Computed values

willemite-II silicon nitride | revPBE+D3(BJ) (remark: doubtful: it includes the strain energy of another functional's geometry) | energy relative to the P63/m structure: 54.99 meV/atom